Calculated properties

[r²SCAN molecular dynamics] β-Si3N4(0001) with 6.0 NH2 and 6.0 NH per nm², then modified (NH2 replaced by F: 0.7 per nm²), recoil ejection of SiF from the surface, T = 0 K, supercell area 1.50 nm², one trajectory following a 21.81 eV outward normal recoil of the whole SiF species, with its Si atom 2.32 Å deeper than the topmost atom and 3 Si–N bonds to the surface: magnetization integrated over the atomic spheres of the SiF at 5.73 fs = 0.00 μ_B, magnetization integrated over the atomic spheres of the SiF at 11.62 fs = 0.00 μ_B, magnetization integrated over the atomic spheres of the SiF at 18.99 fs = 0.20 μ_B, magnetization integrated over the atomic spheres of the SiF at 27.11 fs = 0.30 μ_B, magnetization integrated over the atomic spheres of the SiF at 37.54 fs = 0.05 μ_B, magnetization integrated over the atomic spheres of the SiF at 47.81 fs = 0.01 μ_B